First-principles data

At the optB88-vdW//rev-vdW-DF2 level, W(110) with an adlayer of H atoms (lateral cell area: 1.14 nm²) shows a mean formation energy per adsorbate at 16.7 per nm², against H2(g) of -0.62 eV, a mean formation energy per adsorbate at 22.0 per nm², against H2(g) of -0.46 eV and a mean formation energy per adsorbate at 23.7 per nm², against H2(g) of -0.40 eV. According to PBEsol on r²SCAN geometries, vacancy-mediated magnesium diffusion in Al3Sc [Pm-3m] (on the Al sublattice, in a pair with one Al vacancy) (remark: not checked against measurements; activation energies built on it missed their lab check) has a 3D migration barrier of 0.98 eV and a maximum saddle-point energy of the dopant-moving jumps, with the lowest dopant–vacancy pair as zero of 0.67 eV. According to detailed balance with unit sticking on r²SCAN+rVV10//rev-vdW-DF2, AlH2(EtCp) adsorbed on Al/Ir-terminated IrAl(110) (remark: the same calculation in rev-vdW-DF2 missed its lab check on binding energies; a bond is so stretched that an adsorbate may be little more than its pieces; a pose with a barely broken bond is lower; some starts fell apart, so it may be short-lived) has a log10 k_des (s⁻¹) at 200 °C of -22.1, a log10 k_des (s⁻¹) at 300 °C of -15.1 and a log10 k_des (s⁻¹) at 400 °C of -10.2. According to DFT (r2SCAN), P21/c ZrO2 with 6.25% of the cations replaced by Ga, charge-balanced by O vacancies at 1.56% site concentration (epitaxial constraint: polar phase (111), biaxial strain +2%, orientation of lowest energy for this phase, 1 SQS, Zr30Ga2O63) (remark: not checked against measurements) has a smallest pseudocubic lattice constant of 4.985 Å, a bpc (apc ≤ bpc ≤ cpc) of 5.159 Å and a pseudocubic long-axis length of 5.315 Å. At the DD-PBE0 level, interstitial hydrogen in low-density amorphous InGaZnO4 (4.75 g/cm³) (Fermi energy at EC, chemical potential set by ½H2) (remark: a learned potential made the glass; the activation energy is too high, to judge by measurements) shows a standard deviation over samples of the lowest formation energy plus long-range migration barrier, charge +1 of 0.10 eV. At the DFT (r2SCAN) level, F-doped Σ3 (111)[1-10] symmetric tilt grain boundary in bcc Mo (A = 0.69 nm² per solute) (remark: not checked against measurements) shows a solute segregation energy at the as-cleaved fracture surface, no redistribution to more stable sites, relative to a substitutional site in bulk Mo (negative means attraction to the surface) of -5.45 eV. According to DFT (r2SCAN), brittle cleavage on a (111) plane containing an interstitial hydrogen layer in Cu [Fm-3m] (H coverage of the plane 18.09 atoms nm⁻² or 1 per primitive 1×1 cell, no net cell charge, cleavage through a 2.06 Å interlayer gap) (remark: not checked against measurements) has an energy per unit cross-sectional area to cleave into two relaxed surfaces of 1.301 J m-2. At the DFT (r2SCAN) level, the point defect C_N in 2H-AlN (M_tot = 2 μ_B at q = +1, M_tot = 1 μ_B at q = 0) (remark: this method missed its lab check) shows a (+1/0) donor level above the valence band of 0.24 eV and a (+1/0) donor level below the conduction band of 4.66 eV. According to ωB97M-V//ωB97X-D3(BJ), gaseous Ir(O)H2 (name: dihydridooxoiridium) has an Ir 5d contribution to the hole orbital after ionisation without geometry relaxation of 63 %, an O 2p contribution to the hole orbital after ionisation without geometry relaxation of 26 %, a H 1s contribution to the hole orbital after ionisation without geometry relaxation of 9 % and an RMS radius of the vertically ionized orbital of 1.4 Å. At the HSE06-D3(BJ)//r²SCAN+rVV10 level, the reaction In* + 3 F* + 2 CH3OH(g) → In vacancy + InF(OCH3)2(g) + 2 HF(g) at a top In atom (originally bonded to 6 F) on (01-12) InF3 surface (A = 1.17 nm² per surface cell) (remark: r2SCAN+rVV10 missed its lab check on which materials etch) shows an overall energy of reaction per atom etched of 5.46 eV. According to r²SCAN with spin–orbit coupling + Boltzmann transport with a constant mean free path, LaNiGa2 [Cmmm] (r²SCAN geometry, a < c < b setting) (remark: the same calculation in r2SCAN missed its lab check; so anisotropic that a polycrystal's value can lie far from the mean) has a weak-field ordinary Hall coefficient at 295 K with the magnetic field along the a axis of -0.606 ×10⁻¹⁰ m³/C, an ordinary Hall coefficient R0 at 295 K in a weak field parallel to b (negative for electron-like carriers) of -0.054 ×10⁻¹⁰ m³/C, a 295 K low-field ordinary Hall coefficient (B along c, electrons negative, holes positive) of 3.29 ×10⁻¹⁰ m³/C and an orientationally averaged weak-field ordinary Hall coefficient at 295 K of 0.875 ×10⁻¹⁰ m³/C. At the DFT (r2SCAN) level, a stack of monoclinic HfO2(001) between TiN(111) electrodes (remark: one small model of the interface) shows a net electron gain of the electrode per interface area, Bader partitioning of -5.11 per nm².